formula & system & functional & remark & bond length d(Ge-H) [Å] & length of the shortest germanium–germanium bond [Å] & largest bond length d(Ge–Ge) [Å] & interatomic distance of the Ge-F bond (substrate to adsorbate) [Å] \\
\hline
(OH + H)/Ge(100)-(2×1) (one pair per dimer, all OH on one side of the row) & surface Ge atom (bonded to H and 2 Ge, and to F of the adsorbate; 1.6 Å below the adsorbate-free surface's top heavy atom) beside reacted ClF3 (split into ClF (with no bond to the surface) and 2 × F (on Ge)), adsorbed at a surface density of 0.78 × 10¹⁴ per cm² & r2SCAN+rVV10 & other products may be lower & 1.54 & 2.44 & 2.45 & 1.74 \\